NbVRuC (P-6m2)
functional: SCAN+rVV10
density of states within about 0.2 eV of the Fermi level: 0.647 states/eV per atom

SbSeCl (P21/m)
functional: DD-r²SCANH
computed band gap: 1.59 eV

LaScAs (P4/nmm)
functional: HSE06
elastic constant C33: 140.9 GPa
elastic constant C44: 42.23 GPa
Poisson's ratio (Hill average): 0.239
longitudinal speed of sound in a polycrystal: 4.806 km/s
transverse speed of sound in a polycrystal: 2.814 km/s
elastic Debye temperature: 317.8 K

InSnSb (P63mc), ε_[0001] = +2.4%, uniaxial
functional: r2SCAN
remark: without LO-TO splitting
top optical phonon: 136 cm-1